Computed values

Q: What does r²SCAN+U and HSE06 give for Ca2Co2B2P4O16(OH)2·4H2O [P-1] (remark: has imaginary modes)?
A: The ε_∞ is 2.55, the refr. index is 1.60, the double refraction is 0.029, the sub-gap reflectivity R is 0.053, the electronic polarizability volume is 33.4 Å³ per formula unit and the highest longitudinal-optic (LO) polar mode frequency is 3728 cm^-1.

Q: What does r²SCAN+rVV10 give for YBiOS2 [P4/nmm, #129] (600 K)?
A: The lattice thermal conductivity κ_L of an individual 100 nm crystallite along the a axis is 3.0 W/(m·K), the κ_L along b in a single 100 nm grain is 3.0 W/(m·K) and the grain-interior phonon thermal conductivity parallel to c at 100 nm grain size is 0.60 W/(m·K).